Crystal & Space group & Case & Method & Remark & Result & experiment \\
\hline
Fe$_3$Co$_2$Ni intermetallic & P$\bar{3}$m1 & - & SevenNet-0 (machine-learned potential) & - & atomic volume 11.6 Å3/atom & - \\
HfSnGe2O8 & Cmm2 & - & LAK & - & conduction-band effective mass 0.30 m_e & - \\
ordered NiSi$_{0.25}$Ge$_{0.75}$ & R3 & - & AM05 & doubtful: it includes the strain energy of another functional's geometry & E$_f$ -0.31 eV atom⁻¹ & - \\
Sn$_3$S$_5$Se & P3m1 & at p = 0.5 GPa & r²SCAN+rVV10 & - & conduction-band effective mass 0.39 m_e & - \\
ordered Sn$_3$P$_{0.5}$As$_{1.5}$ & R$\bar{3}$m & - & PBE+D3(BJ) & - & atomic volume 30.1 Å3/atom & - \\
K2PbSnICl5 & Pmmm, #47 & - & PET-MAD-S 1.6+D3(BJ) (machine-learned potential) & - & lowest zone-center optical phonon frequency (negative if imaginary) -112.7 1/cm & - \\
ordered Ta$_{0.5}$Nb$_{0.5}$N & Imm2 & (001) biaxial strain, ε = -3% & PET-MAD-S 1.6 (machine-learned potential) & - & atomic volume 10.4 Å3/atom & - \\
niobium tungsten sulfide (NbW$_3$S$_8$) & Pmm2 & -1.2% [001] uniaxial strain & GFN1-xTB (tight binding) & - & density of states within about 0.4 eV of the Fermi energy 0.307 states/eV per atom; strain energy 1.259 meV/atom; stress along the uniaxial loading direction (positive for tension) -2.041 GPa & - \\
chalcopyrite InAgSe$_2$ & - & at p = 6 GPa & PBE+D4 & - & calculated E$_g$ 0.00 eV & InAgSe2 (chalcopyrite, I-42d) at ambient pressure: band gap = 1.24 eV \\
lanthanum cerium hydride (LaCeH$_6$) & R$\bar{3}$m & - & WC & doubtful: it includes the strain energy of another functional's geometry & E$_f$ -0.56 eV atom⁻¹ & - \\
Ti5TaAl2C4 & P3m1 & -1.2% biaxial strain in the (0001) plane & DFT (r2SCAN) & - & unit cell dimension a 3.045 Å; lattice parameter c 18.75 Å; mass per unit volume 5.760 g/cm³; mean nearest-neighbor separation 2.231 Å; minimum first-shell distance around Al 2.866 Å; largest Al–ligand distance in the first coordination shell 3.045 Å & - \\
lead cadmium mercury selenide (PbCd$_6$HgSe$_8$) & Pm & - & DFT-PBEsol & doubtful: the gap is so narrow that the bands may be inverted & conduction-band effective mass 0.14 m_e & - \\
TiWCu$_2$ intermetallic & Pmm2 & - & DFT-PBE & - & mass per unit volume 10.42 g/cm³; mean nearest-neighbor separation 2.667 Å; unit cell dimension a 2.681 Å; cell length b 4.562 Å; lattice parameter c 4.674 Å; W-site bond length averaged over the 12 nearest neighbours 2.720 Å & - \\
Mo$_2$S$_2$SeTe & P3m1 & (0001) biaxial strain, ε = +1% & DFT (LDA) & - & atomic volume 19.7 Å3/atom & - \\
VTlCGe & R3m & at the lattice parameters of InVCGe & DFT-PBEsol & - & calculated E$_g$ 0.31 eV & - \\
Zr$_3$Pt intermetallic & P6$_3$/mmc & - & DFT-PBEsol & - & E$_f$ -0.42 eV atom⁻¹ & - \\